Computed values

At the GGA-PBEsol level, interstitial N at the Σ9 (221)[1-10] symmetric tilt grain boundary in CsCl-type NiAl (1.35 solute atoms per nm²) (remark: not checked against measurements; a lower structure may exist) shows a segregation energy from the same sort of site in bulk NiAl (negative if bound) (most stable site) of -1.28 eV.